compound, space group, system, functional, E_strain [meV/atom], mean in-plane stress σ∥ (positive = tensile) [GPa]
chalcopyrite-type ZnGeP2, -, "+1% biaxial strain in (110), no Poisson relaxation", SevenNet-0 (machine-learned potential), 1.945, 1.483
trigonal ordered Ga0.5Al0.5As0.5Sb0.5, #156, -1.2% biaxial strain parallel to (0001), r2SCAN+D4, 3.583, -1.939